Computed values

PBE0-D3(BJ)//ωB97X-D3(BJ) gives the dipolar dissociation (DD) channel e⁻ + SnH(SiH3) → H⁻ + [Sn(SiH3)]⁺ + e⁻ (gas phase) (remark: not checked against measurements) a thermochemical onset at 0 K of 9.04 eV. optB88-vdW//r²SCAN+rVV10 predicts that the reaction [C4H9S]* + TaCl5 → Cl* + [C4H9S]TaCl4* at a full inhibitor layer of butanethiol (bound by BuSH → C4H9S* + ½ H2; 5.9 per nm²), less one molecule per cell, on pristine Mo(110) (1.54 nm² cell) (remark: not checked against measurements; the top may be a constrained point on the way into the layer) has an ETS relative to the separated reactants of 0.58 eV. rev-vdW-DF2 gives SiH3Cl* → SiH3* + Cl* on the Si-terminated (10-11) surface of hexagonal MoSi2 (remark: this method missed its lab check; the saddle is mainly another motion than the bond's breaking; further bonds break past the saddle) a reaction barrier measured from the adsorbed reactant of 0.22 eV and a saddle-point energy with respect to the gaseous reactant of -0.13 eV. r²SCAN predicts that an O atom (neighbours Zn at 1.98 Å (which has 4 O), In at 2.06 Å (5 O), In at 2.10 Å (5 O); 2.53 Å from the defect) at an O vacancy (charge 0; the missing O was bonded to 2 In and 2 Zn; nearest metals In at 2.0 Å, Zn at 2.0 Å, Zn at 2.1 Å, In at 2.4 Å and Zn at 3.4 Å) in amorphous In-Zn oxide (In:Zn = 1:2) (remark: not checked against measurements; a learned potential made the glass; it may ionize in a larger cell; with the core hole its sign may differ) has an O 1s binding energy shift in the initial-state approximation, relative to the O mean in the pristine film of 0.01 eV and an initial-state O 1s core-level shift (CLS) from the same atom's binding energy in the pristine structure of 0.63 eV. r²SCAN gives Ti on Hf's site next to interstitial F in monoclinic HfO2 [P21/c] (in its lowest form at each charge) (remark: the supercell may bias an open shell's anisotropy; not checked against measurements) a sensitivity of the defect formation energy to biaxial tensile strain in the (001) plane, charge state -2, electron chemical potential at the VBM of 4 meV/% and a linear coefficient of E_f(ε) for uniaxial stress in the [100] direction, ε > 0 in tension, charge state -2, εF at the VBM of -39 meV/%. vdW-DF2 gives AlMe2Cl adsorbed on bare CoSi2(111), ending in a Si-Co-Si trilayer (coverage 0.91 per nm², intact) (remark: at best metastable, as a reacted form is lower in r2SCAN+rVV10) a shortest Cl_ads–Si_surf bond distance of 2.34 Å. r²SCAN+rVV10 predicts that the tetragonal polymorph of HfO2 (P42/nmc) with 6.25% of its cation sites taken by La and 3.12% by Mo (stress-free, one quasi-random Hf29La2MoO64 cell) (remark: the tetragonal cell is distorted, and is tetragonal only on average) has an effective number of nearest neighbors of O of 3.2 and a d_mean(O), bond length of 2.129 Å. r²SCAN predicts that an In atom (neighbours O at 2.14, 2.16, 2.31 and 2.43 Å; nearest metal Zn at 3.01 Å; 2.47 Å from the defect) with the most spin in its sphere at an O vacancy holding one H (charge 0; as H on metal; the missing O was bonded to 1 In, 1 Ga and 1 Zn; nearest metals Ga at 1.8 Å, Zn at 2.1 Å, In at 2.5 Å, Zn at 2.7 Å and Zn at 3.2 Å) in InGaZnO4 (amorphous) (remark: not checked against measurements; a learned potential made the glass; it may ionize in a larger cell; this method's Ga and In couplings were 30 to 70% too small in two measured radicals; the isotropic part lacks core polarization; this form is never the stable one in HSE06) has a ¹¹⁵In Fermi contact hyperfine coupling of 5720 MHz, a ¹¹⁵In hyperfine interaction along the principal axis of weakest coupling of 5664 MHz, a principal value of A(¹¹⁵In) with the second-largest magnitude of 5666 MHz and a ¹¹⁵In hyperfine interaction along the principal axis of strongest coupling of 5831 MHz.